Calculated properties

PET-OMat-S+D3(BJ) (machine-learned potential) predicts that ordered Ge0.5Sn2.5N4 in Pm has a cell volume per atom of 15.6 Å^3/atom.
PBEsol gives CaPbZr2O6 in P4mm (remark: doubtful) a hole effective mass (harmonic mean over directions) of 1.043 m0.
r²SCAN predicts that InGaAl2N4 in P-42m has a cell volume per atom of 11.8 Å^3/atom.
PBE gives CuBiSCl2 in Cmcm (uniaxially strained by -2% along [010]) (remark: without LO-TO splitting) a top zone-centre optical mode of 310 cm-1.